Relaxed structures from a DFT study of Au on Sc's site in ScAl7N8 (Cm)

They can include metastable forms and reference structures, such as a clean host or a free molecule. Learned potentials proposed many of the starting structures, and made any amorphous part.

A periodic cell (Al28AuN32Sc3, charge +4, net moment 2 μB), relaxed in DD-RSH-CAM with forces of up to 0.23 eV/Å left:
64
Lattice="-5.0116 6.3218 5.4805 5.0116 6.3218 -5.4805 -5.0257 6.3218 -5.484" pbc="T T T"
Al 0.042 11.083 -8.202
N -0.633 9.517 -7.478
Al -2.48 9.495 -7.384
Al -2.475 12.642 -7.284
N -0.535 12.632 -7.271
Al -2.522 15.786 -7.333
Al -4.765 9.688 -5.647
N -2.949 6.398 -5.452
N -2.892 9.541 -5.472
N 1.977 9.452 -5.474
Sc -0.109 9.612 -5.545
N -2.998 12.665 -5.471
Al -4.98 15.822 -5.468
N -3.035 15.833 -5.47
Au 4.168 6.52 -5.352
Sc -5.065 12.656 -5.432
N -4.026 7.039 -5.257
N -0.396 7.839 -4.499
Al 1.814 7.904 -4.508
N -5.592 10.855 -4.532
Al -2.442 11.165 -4.506
Al -2.49 14.217 -4.535
N -5.63 14.356 -4.51
Al -2.34 8.049 -4.434
N -0.582 11.208 -4.428
N -5.688 17.259 -4.446
Al -4.993 10.98 -2.77
Al -5.003 14.277 -2.765
N -3.084 4.734 -2.703
Al -0.002 4.802 -2.742
N 1.891 4.758 -2.701
N -3.013 7.923 -2.696
N 1.889 7.881 -2.674
N -3.11 11.033 -2.735
Al 0.053 11.067 -2.692
N -3.115 14.258 -2.736
Al -0.017 7.893 -2.607
Al -4.84 7.864 -2.446
N -5.645 9.408 -1.99
Al -7.435 12.643 -1.973
N -0.715 12.668 -2.022
N -0.629 6.319 -1.885
N -5.554 12.62 -1.852
Al -2.636 12.647 -1.929
Al -2.464 3.138 -1.798
N -0.528 3.169 -1.82
Al -2.482 6.289 -1.794
Al -2.44 9.531 -1.773
N -0.542 9.512 -1.793
N -3.016 6.3 0.042
Sc -5.103 9.497 0.008
N -3.043 9.467 0.004
Al -5.065 12.601 -0.031
N -3.051 12.606 0.005
Al -4.96 6.342 0.105
Al -2.469 4.669 0.935
Al -2.483 7.921 0.93
N -5.614 7.832 1.012
Al -7.502 11.005 1.014
Al -2.574 10.963 0.995
N -5.655 11.192 0.979
N -3.06 4.739 2.763
Al -4.967 7.925 2.752
N -3.077 7.896 2.761

A periodic cell (Al28AuN32Sc3, charge +4), relaxed in HSE06 with forces of up to 0.24 eV/Å left:
64
Lattice="-5.0116 6.3218 5.4805 5.0116 6.3218 -5.4805 -5.0257 6.3218 -5.484" pbc="T T T"
Al 0.02 11.068 -8.185
Al -2.49 9.488 -7.362
N -0.639 9.501 -7.432
Al -2.472 12.637 -7.278
N -0.538 12.626 -7.26
Al -2.533 15.791 -7.336
Al -4.804 9.701 -5.655
Au 4.31 6.344 -5.481
N 2.023 9.441 -5.47
N -2.941 9.522 -5.464
Sc -0.057 9.604 -5.526
N -3.003 12.665 -5.47
N -3.054 15.84 -5.477
N -2.911 6.45 -5.413
Sc -5.067 12.671 -5.431
Al -5.006 15.836 -5.445
N -4.019 6.955 -5.164
N -0.39 7.842 -4.494
Al 1.901 7.884 -4.516
N -5.603 10.877 -4.532
Al -2.456 11.154 -4.514
Al -2.496 14.221 -4.546
N -5.646 14.357 -4.5
Al -2.313 8.081 -4.41
N -0.593 11.201 -4.44
N -5.716 17.258 -4.399
Al -4.992 10.981 -2.774
Al -5.013 14.283 -2.756
N -3.092 4.736 -2.7
Al -0.003 4.812 -2.735
N 1.884 4.757 -2.684
N -3.016 7.931 -2.686
N 1.908 7.875 -2.68
N -3.115 11.036 -2.739
Al 0.024 11.097 -2.697
N -3.128 14.274 -2.748
Al 0 7.908 -2.611
Al -4.849 7.855 -2.456
N -5.654 9.406 -2.006
Al -7.424 12.637 -2.024
N -0.744 12.712 -2.046
N -0.63 6.335 -1.885
N -5.56 12.618 -1.855
Al -2.633 12.663 -1.949
Al -2.46 3.137 -1.805
N -0.537 3.186 -1.839
Al -2.486 6.298 -1.791
Al -2.444 9.542 -1.768
N -0.544 9.529 -1.786
N -3.028 6.299 0.044
Sc -5.092 9.511 -0.014
N -3.044 9.473 0.009
Al -5.047 12.61 -0.035
N -3.026 12.59 -0.011
Al -4.976 6.347 0.093
Al -2.471 4.678 0.933
Al -2.499 7.925 0.929
N -5.619 7.858 0.975
Al -7.481 10.95 1.039
Al -2.573 10.968 1.015
N -5.654 11.202 0.98
Al -4.994 7.933 2.728
N -3.078 4.744 2.76
N -3.092 7.892 2.767
